Computed values

With hybrid DFT (HSE06), we obtain for YZnSbO [P4/nmm] a computed E_gap of 0.82 eV.
Calculations on a (112̄0)-oriented surface of rhombohedral Mn₂AuC [R3̄m, rhombohedral] (7.2 Å film) with DFT (r2SCAN) yield a total magnetic moment per atom of 1.63 μ_B/atom.
Calculations on monoclinic MgZn₂Se₂Te [Cm, monoclinic] with vdW-DF3-opt2 yield a cell volume per atom of 25.9 A^3/atom.
Calculations on SrMg5S6 [C2/m] with DFT (r2SCAN) yield a computed E_gap of 3.75 eV.